First-principles data

Formula	Symmetry	System	Method	Remark	A<sub>iso</sub>(¹⁷⁷Hf) [MHz]	¹⁷⁷Hf anisotropic hyperfine parameter b (A∥ = a + 2b) [MHz]
monoclinic HfO2	P21/c	Os on Hf's site, charge -1, spin 1/2, about C1 symmetry, nucleus: Hf with 7 O at 2.05 to 2.23 Å, 3.16 Å from the atom with the most spin	r2SCAN on HSE06 geometries	hardly checked against measurements for such a metal; the isotropic part lacks core polarization	19.2	0.41